{"formula": "GaN", "sg": "P-6m2", "xc": "r2SCAN+D3(BJ)", "remark": "doubtful: it includes the strain energy of another functional's geometry", "total energy per atom referenced to the wurtzite (B4) structure [meV per atom]": 946.0}